Calculated properties

## Ta4InC2As (P-6m2)
r²SCAN results
mean Bader charge (Ta): 1.45 e
mean Bader charge (In): -0.55 e
mean Bader charge (C): -2.03 e
mean Bader charge (As): -1.20 e

## C24H20Cl2N4 (P-1)
r2SCAN+rVV10 results
formation energy: -0.02 eV per atom

## AsCuGeZr (P4/nmm)
r²SCAN results
field gradient Vzz (As): -19.8 ×10²¹ V/m²
field gradient's asymmetry (As): 0.00
quadrupole coupling size (As): 149 MHz
highest NQR line (As): 74.4 MHz

## HoMnSi (Pnma)
r²SCAN results
formation energy: -0.67 eV per atom

## KAuNpSe3 (Cmcm)
r2SCAN+rVV10 results
nearest neighbours (Au–Se): 2.55 Å
nearest neighbours (Np–Se): 2.86 Å
nearest neighbours (K–Se): 3.30 Å

## C10H12Cl2N4O2Zn (P-1)
r2SCAN+rVV10 results
energy above hull: 219 meV/atom
cohesive energy: 4.65 eV/atom
density: 1.83 g/cm³

## FeMn₂Ti₃ (P4/mmm)
r²SCAN results
resistivity times mean free path along worst axis: 13.8 ×10⁻¹⁶ Ω m²
spin polarisation of current: -42 %

## La3Mg2Pt3 (P63/mcm)
r²SCAN results
formation energy: -0.98 eV per atom

## ordered In₀.₇₅Ga₀.₂₅Sb (P4̄3m)
r2SCAN+rVV10 results
theoretical band gap: 0.11 eV

## Ti3RuTe6 (R-3)
r²SCAN results
sizes of spin moments (with spin-orbit coupling, Ru): 0.19 μB
net spin moment (with spin-orbit coupling): 1.95 μB per formula unit

## As₃BiLa₂Rh₄ (P4̄m2)
r²SCAN results
states at Fermi level with spin-orbit coupling: 0.62 per eV per atom

## Al₂Hf₂Sc (P4/mbm)
r²SCAN results
states at Fermi level with spin-orbit coupling: 0.92 per eV per atom
cohesive energy with spin-orbit coupling: 4.99 eV/atom

## BaAu4Ge2 (C2/m)
r²SCAN results
states at the Fermi level: 0.22 per eV per atom

## Au₃Ba₃Pd (Imm2)
r²SCAN results
states at Fermi level with spin-orbit coupling: 0.54 per eV per atom

## C₁₆H₃₂CoN₆O₁₄ (P1̄)
r2SCAN+rVV10 results
nearest neighbours (H–O): 0.97 Å
nearest neighbours (H–C): 1.08 Å
nearest neighbours (C–O): 1.25 Å
nearest neighbours (N–N): 1.31 Å
nearest neighbours (N–C): 1.36 Å
nearest neighbours (Co–O): 2.07 Å

## Ca₂MgN₄W (Pmn2₁)
HSE06 results
theoretical band gap: 3.69 eV

## Cl₈H₂RbRe (P1̄)
r2SCAN+rVV10 results
quadrupole coupling size (Re): 826 MHz
highest NQR line (Re): 248 MHz
field gradient Vzz (H): 2.17 ×10²¹ V/m²
field gradient's asymmetry (H): 0.01
quadrupole coupling size (H): 0.150 MHz
highest NQR line (H): 0.113 MHz

## ordered HfCoIrGa₀.₅Al₀.₅ (P4̄m2)
r²SCAN results
resistivity times mean free path along worst axis: 22.3 ×10⁻¹⁶ Ω m²

## CTaTi₃ (C2/m)
r²SCAN results
bulk modulus: 162 GPa

## Ti3RhAl2N (Fd-3m)
r²SCAN results
plasma frequency: 2.14 eV
rms Fermi velocity: 2.07 ×10⁵ m/s
resistivity times mean free path: 24.5 ×10⁻¹⁶ Ω m²

## CeCl₆CsIn₂ (R3)
r2SCAN+U results
magnetisation: 0.031 T

## BiMnO₄ (I4₁/a)
r2SCAN+U shifted to the HSE06 gap results
refractive index at long wavelengths: 2.70
electronic permittivity: 7.30
refractive index at 589 nm: 3.20
birefringence at long wavelengths: 0.229
birefringence at 589 nm: 0.518
onset of direct absorption at 1 per μm: 2.21 eV

## ordered Rb₃AuBr₁.₅Cl₀.₅ (C2/m)
r2SCAN+rVV10 results
hole mass (along b): 1.8 m_e
hole mass (along a): 42 m_e

## KAgUSe3 (Cmcm)
r2SCAN+rVV10 results
formation energy: -1.27 eV per atom

## AgBaSr (C2/m)
r²SCAN results
field gradient Vzz (Ba): 2.78 ×10²¹ V/m²
field gradient's asymmetry (Ba): 0.89
quadrupole coupling size (Ba): 15.8 MHz
highest NQR line (Ba): 8.91 MHz
field gradient Vzz (Sr): 2.07 ×10²¹ V/m²
field gradient's asymmetry (Sr): 0.09

## CoHf₄Ni (I422)
r²SCAN results
site moments (Co): 0.80 μB
site moments (Ni): 0.11 μB

## IrSiY (Pnma)
r²SCAN results
permittivity at 633 nm (ε1): 7.2
permittivity at 633 nm (ε2): 13

## Ag₃As₂MgO₈ (P1)
r²SCAN results
magnetisation: 0.056 T

## InKP₂S₇ (C2)
r2SCAN+rVV10 results
electron density of states mass: 3.2 m_e
effective density of conduction states at 300 K: 1.4e+20 per cm³
distance to the next conduction band: 0.42 eV
hole mass: 1.7 m_e
hole density of states mass: 3.4 m_e
effective density of valence states at 300 K: 1.5e+20 per cm³

## CaCu₄Y (Imm2)
r²SCAN results
elastic constant (C44): 25.3 GPa
elastic constant (C55): 38.2 GPa
elastic constant (C66): 19.6 GPa

## Cs5ThSe4 (C2/m)
r2SCAN+rVV10 results
volume: 46.3 Å³ per atom

## Al₂Au₄SrZn (R3̄m)
r²SCAN results
nearest neighbours (Au–Al): 2.62 Å
nearest neighbours (Au–Zn): 2.67 Å
nearest neighbours (Sr–Au): 3.27 Å